First-principles data

- two-atom system of uncharged Ni and Tc in free space, lowest electronic state found, head-on collision, vs. center-of-mass energy: scalar-relativistic ωB97M-V (remark: not checked against measurements) distance of closest approach (at 1000 eV) 0.603 Å, distance of closest approach (at 3000 eV) 0.4267 Å
- otherwise H-saturated Si(001)(2×1) containing SB steps without rebonding, reaction SiH3CH3(g) → SiH2CH3* + H* (dissociative adsorption) at two neighbouring atoms of a step's edge (bare Si and bare Si), 4.73 nm² surface cell: r2SCAN+rVV10 (remark: not checked against measurements) adsorption energy before reaction (negative if bound) -0.27 eV, reaction energy (from the separated reactants to the product) -2.37 eV
- single O2 molecule in an interstitial position in low-density (4.75 g/cm³) amorphous InGaZnO4, site adjoining a void, optimized at q = 0 to O2 of spin multiplicity 3, one O with no M–O bond, the other with a 2.45 Å bond to Zn, εF at the CBM, chemical potential set by O2 gas: HISS (remark: a learned potential made the glass; not checked against measurements, and a related check on crystals missed; without dispersion; one site in one model; includes a lasting rearrangement of the glass) formation energy (charge -1) -1.08 eV, formation energy (charge -2) -1.36 eV
- the gas-phase dissociative electron attachment e⁻ + GaH2(OSiMe3) → GaH2 + OSiMe3⁻: ωB97M-V//ωB97X-D3(BJ) (remark: not checked against measurements) thermochemical threshold energy at 0 K 1.83 eV